Computed values

Within ωB97M(2)//PBE0-D3(BJ), the gas-phase reaction CoCl2 + SiH4 → CoHCl + SiH3Cl (remark: not checked against measurements) is found to have a 298 K reaction enthalpy of 79.6 kJ mol⁻¹. the gas-phase oxidative addition Ir(MeCp) + SiH4 → IrH(MeCp)(SiH3) was studied in PW6B95-D3(BJ)//ωB97X-D3(BJ) (remark: the same calculation in ωB97M-V missed its lab check on transition metals' reaction enthalpies; strong spin-orbit coupling is left out), where its ΔHr(T = 298 K) equals -299.9 kJ mol⁻¹. Within ωB97M(2)//PBE0-D3(BJ), the gas-phase reaction MoHBr3 → MoBr2 + HBr (remark: not checked against measurements) is found to have a 298 K reaction enthalpy of 202.5 kJ mol⁻¹. Within r2SCAN-D4//PBE0-D3(BJ), the gas-phase reaction Al(N(CH3)2)2Cp → Al(N(CH3)2)Cp + N(CH3)2 (remark: not checked against measurements) is found to have a ΔHr(T = 298 K) of 321.9 kJ mol⁻¹. Within r2SCAN-D4//PBE0-D3(BJ), the gas-phase reaction MoCl4 → MoCl3 + Cl is found to have a ΔHr(T = 298 K) of 355.9 kJ mol⁻¹. the gas-phase reaction MoOCl4 + Si(OH)(OSiH3)3 → MoO(OSi(OSiH3)3)Cl3 + HCl (second reactant: a molecular model of a lone silanol; surface modeled: silica) was studied in PBE0-D3(BJ)//ωB97X-D3(BJ) (remark: not checked against measurements; the new group bends back onto the metal, which a surface may not allow), where its ΔHr(T = 298 K) equals -32.3 kJ mol⁻¹. Within r2SCAN-D4//ωB97X-D3(BJ), the gas-phase ligand exchange TiF4 + Zn(C2H5)2 → Ti(C2H5)F3 + Zn(C2H5)F (remark: not checked against measurements) is found to have a ΔHr(T = 298 K) of 68.8 kJ mol⁻¹. Within r2SCAN-D4//PBE0-D3(BJ), the gas-phase reaction Hf(NEtMe)4 + HF → HfF(NEtMe)3 + HNEtMe (remark: not checked against measurements) is found to have a 298 K reaction enthalpy of -133.0 kJ mol⁻¹. Within r2SCAN-D4//ωB97X-D3(BJ), the gas-phase ligand exchange Rh(CH2CHCHCH2)Cp + AlCl3 → Rh(CH2CHCHCH2)Cl + AlCpCl2 (remark: not checked against measurements) is found to have a ΔHr(T = 298 K) of 141.4 kJ mol⁻¹. the gas-phase reaction RuH2(PF3)4 → RuH2(PF3)3 + PF3 was studied in CCSD(T)//PBE0-D3(BJ) (remark: the same calculation in ωB97M-V missed its lab check), where its ΔHr(T = 298 K) equals 191.1 kJ mol⁻¹. the gas-phase reaction Y(OMe)3 + H2O → Y(OH)(OMe)2 + MeOH was studied in PBE0-D3(BJ) (remark: not checked against measurements), where its 298 K reaction enthalpy equals 6.6 kJ mol⁻¹ and its reaction entropy change at 298 K, 1 bar equals 5 J/(mol K). Within CCSD(T)//PBE0-D3(BJ), the gas-phase reaction Al(C2H5)2(CH3O) → AlH(C2H5)2 + HCHO (remark: not checked against measurements) is found to have a ΔHr(T = 298 K) of 224.1 kJ mol⁻¹. the gas-phase reaction TeH(vinyl) → Te + C2H4 was studied in PBE0-D3(BJ) (remark: not checked against measurements; spin-orbit coupling is treated only roughly), where its 298 K reaction enthalpy equals 79.5 kJ mol⁻¹ and its reaction entropy change at 298 K, 1 bar equals 95 J/(mol K). Within r2SCAN-D4//ωB97X-D3(BJ), the gas-phase silylation InCl3 + SiH4 → In(SiH3)Cl2 + HCl (remark: not checked against measurements) is found to have a ΔHr(T = 298 K) of 51.8 kJ mol⁻¹. the gas-phase reaction Mo(PhMe)2 → Mo(cyclo[C(CH2)CHCHCHCHCH])(PhMe) + H was studied in RPBE//PBE0-D3(BJ) (remark: not checked against measurements), where its ΔHr(T = 298 K) equals 327.5 kJ mol⁻¹. Within RPBE//PBE0-D3(BJ), the gas-phase reaction Pt(PF3)4 → Pt(PF3)3 + PF3 (remark: not checked against measurements) is found to have a ΔHr(T = 298 K) of 53.7 kJ mol⁻¹.